Simulation summary

HSE06 gives FeIr3Rh [Cm, No. 8] (remark: not the ground state) a density of states within about 0.4 eV of the Fermi level of 0.530 states/eV per atom, a spin polarisation near the Fermi level of 1.91 %, a largest spin moment on one atom of 3.654 μB and an energy of mixing from FeIr4 and FeRh4 in the I4/m structure of -7.281 meV/atom.